compound, symmetry, system, method, remark, result, measured
O1 Sr1, "Pm-3m, #221", -, r²SCAN, -, modulus of rigidity 34 GPa; Young modulus 92 GPa, "O1 Sr1 (cubic, Fm-3m): Young's modulus = 143 GPa (polycrystal, 293 K, isotropic average from single-crystal data); O1 Sr1 (rocksalt, Fm-3m): shear modulus = 59 GPa"
O5 P1 V1, "Pmmn, #59", spin-unpolarized, r²SCAN, -, ΔHf -2.26 eV/atom, O5 P1 V1 (phase not stated): formation enthalpy = -1658.5 kJ/mol (298 K)
Mg1 N3 Y1 Zr1, "C2/m, #12", -, HSE06, -, "calculated smallest direct band-gap energy Eg,dir 2.06 eV; calculated energy gap including spin-orbit interaction 1.59 eV", -
ordered In0.75Al0.25Bi, "P-42m, #111", -, r2SCAN+rVV10, -, bulk modulus 32 GPa, -
K3BAs2, P42/mnm, (212) surface, r²SCAN, perhaps lowered by a distortion, E_surf 0.18 J m⁻², -
Ca1 O4 Sc2, "Pmmn, #59", -, r²SCAN, -, modulus of rigidity 60 GPa; Young modulus 155 GPa, -
Sc2Zr3S5, P-6m2, -, r2SCAN+rVV10, -, ΔHf -1.96 eV/atom, -
Y3NiHfN5, P-1, -, r²SCAN, -, mean atomic volume 12.7 Å³ per atom, -
GeIr2O5, P-1, -, r²SCAN, -, mean atomic volume 11.5 Å³ per atom, -
Se3 Si2, "Cmcm, #63", -, r2SCAN+rVV10, -, mean atomic volume 27.0 Å³ per atom, -
Sb4As2Te3, P3m1, -, r2SCAN+rVV10, -, mean atomic volume 28.9 Å³ per atom, -
Li2Cu4AlAsCl, P4/nmm, -, r²SCAN, -, magnetic moment per atom 0.00 μ_B/atom, -
CsCl-type BaSe, -, -, r2SCAN+rVV10, -, bulk modulus 45 GPa, BaSe (Fm-3m): bulk modulus = 43 GPa (high-pressure x-ray diffraction)
Mg2 O6 Os1 Tl1, "C2, #5", -, PBE0, -, largest local moment 1.36 μB; magnetisation μ0M 0.00 T; energy change from FM to the most stable non-FM ordering -53 meV per magnetic atom, -
Hf3N4, Pnma, -, r²SCAN, -, ΔHf -1.83 eV/atom, -
Cu1 Fe1 Pt2, "P4/mmm, #123", -, r²SCAN, -, ΔHf -0.31 eV/atom, -
Co3 Fe3 Ir2, "Amm2, #38", -, r²SCAN, -, modulus of rigidity 86 GPa; Young modulus 228 GPa, -
FeBSe3, Pmma, no spin, r2SCAN+rVV10, -, mean atomic volume 16.4 Å³ per atom, -
Cr1 Li1 O3, "R3c, #161", -, r²SCAN, -, modulus of rigidity 34 GPa; Young modulus 90 GPa, -
Ge1 Pt2 Ti1, "Pmm2, #25", -, r²SCAN, -, mean atomic volume 16.9 Å³ per atom, -
Co3 O7 Pd2, "P3, #143", -, r²SCAN, -, bulk modulus 219 GPa, -
Fe1 Mn1 Ru2 Sc2, "Ama2, #40", -, r²SCAN, -, ΔHf -0.34 eV/atom, -
As3 Co1 Cu1 Mg1 Zn2, "R-3m, #166", -, r2SCAN+rVV10, the magnetic order is undecided, largest local moment 1.30 μB; magnetisation μ0M 0.00 T; Fermi-level spin polarization magnitude 0.00 %; energy change from FM to the most stable non-FM ordering -0.5 meV per magnetic atom, -
Mg2 O3 Sr1 (0 1 0), "Immm, #71", -, r2SCAN+rVV10, -, E_surf 1.24 J m⁻², -
ScPtGe2As5, P21/m, -, r2SCAN+rVV10, -, ρ 6.27 g/cc; decomposition energy (negative if stable) 223 meV per atom; cohesive energy per atom 4.11 eV/atom; total DOS at the Fermi energy 0.13 per eV per atom, -
Fe8 Ge1, "R-3, #148", -, r2SCAN+rVV10, -, ρ 8.16 g/cc; decomposition energy (negative if stable) -3 meV per atom; cohesive energy per atom 4.89 eV/atom; total DOS at the Fermi energy 0.43 per eV per atom, -
Bi2NiO5, P21/c, -, r2SCAN+U+rVV10, -, mean atomic volume 12.8 Å³ per atom, -
B4 Sc1, "P4/mbm, #127", -, r²SCAN, -, bulk modulus 183 GPa, -
MnSnVO6, Pbcn, -, r2SCAN+U+rVV10, -, ρ 5.58 g/cc; decomposition energy (negative if stable) 47 meV per atom, -
Tc2As3, P-1, (01-1) surface, r²SCAN, -, E_surf 0.72 J m⁻², -
C3 Fe2 Ga1 Ti2, "P63/mmc, #194", -, r²SCAN, -, largest local moment 1.40 μB; magnetisation μ0M 0.00 T; Fermi-level spin polarization magnitude 0.00 %; energy change from FM to the most stable non-FM ordering -108.5 meV per magnetic atom, -
Al2 Ni2 Sc1 Si1, "Pmmn, #59", temperature: 1600, PET-MAD, -, "maximum minus minimum axial CTE (300–1600 K, uMLIP MD) 2.8 ppm/°C", -